First-principles data

r2SCAN meta-GGA run on cubic Pd3AgH in Pm-3m finished: theoretical density = 11.04 g/cc, energy above the convex hull of competing phases = -18 meV per atom, cohesive energy = 3.59 eV per atom, N(EF) = 0.69 per eV per atom
r2SCAN meta-GGA run on L12 MgAg3 in Pm-3m finished: theoretical density = 8.27 g/cc, energy above the convex hull of competing phases = 5 meV per atom, cohesive energy = 2.70 eV per atom, N(EF) = 0.28 per eV per atom
r2SCAN+rVV10 run on BaMo3S3 in P63/m finished: theoretical density = 6.09 g/cc, energy above the convex hull of competing phases = 70 meV per atom, cohesive energy = 5.30 eV per atom, N(EF) = 0.31 per eV per atom
r2SCAN+rVV10 run on triclinic IrI2Cl in P-1 finished: theoretical density = 6.81 g/cc, energy above the convex hull of competing phases = 11 meV per atom, cohesive energy = 3.33 eV per atom
r2SCAN meta-GGA run on trigonal SrHf2N3 in P-3m1 finished: theoretical density = 10.15 g/cc, energy above the convex hull of competing phases = -6 meV per atom, cohesive energy = 6.54 eV per atom, N(EF) = 0.20 per eV per atom
r2SCAN meta-GGA run on monoclinic Li3(N3)Br2 in C2/m finished: theoretical density = 2.89 g/cc, energy above the convex hull of competing phases = 31 meV per atom
DFT (PBEsol) run on monoclinic vanadium dioxyfluoride in Pc finished: theoretical density = 3.30 g/cc
r2SCAN+rVV10 run on rhombohedral TlScTe2 in R-3m finished: theoretical density = 6.73 g/cc, energy above the convex hull of competing phases = -57 meV per atom, cohesive energy = 3.97 eV per atom
r2SCAN meta-GGA run on β-vanadyl phosphate in Pnma finished: theoretical density = 3.23 g/cc, energy above the convex hull of competing phases = -72 meV per atom, cohesive energy = 5.61 eV per atom
r2SCAN+rVV10 run on monoclinic K3P4F3 in P2/m finished: theoretical density = 2.79 g/cc, cohesive energy = 3.67 eV per atom
r2SCAN meta-GGA run on SrAlCH in P3m1 finished: theoretical density = 3.78 g/cc, energy above the convex hull of competing phases = 179 meV per atom, cohesive energy = 4.04 eV per atom
r2SCAN meta-GGA run on BaSr3Pt2 in P-3m1 finished: theoretical density = 5.34 g/cc, energy above the convex hull of competing phases = 34 meV per atom, cohesive energy = 3.81 eV per atom, N(EF) = 0.34 per eV per atom
DFT (PBEsol) run on tetragonal BaCuZnP2 in I-4m2 finished: theoretical density = 5.67 g/cc, N(EF) = 0.40 per eV per atom
r2SCAN meta-GGA run on ScZr2Ga2 in P4/mbm finished: theoretical density = 6.08 g/cc, energy above the convex hull of competing phases = 9 meV per atom, cohesive energy = 4.84 eV per atom, N(EF) = 0.80 per eV per atom
r2SCAN meta-GGA run on hexagonal LuBe5 in P6/mmm finished: theoretical density = 5.52 g/cc, energy above the convex hull of competing phases = 1 meV per atom, cohesive energy = 4.06 eV per atom, N(EF) = 0.23 per eV per atom
r2SCAN meta-GGA run on tetragonal NaGa2Al2 in I4/mmm finished: theoretical density = 3.70 g/cc, energy above the convex hull of competing phases = -48 meV per atom, cohesive energy = 2.96 eV per atom, N(EF) = 0.18 per eV per atom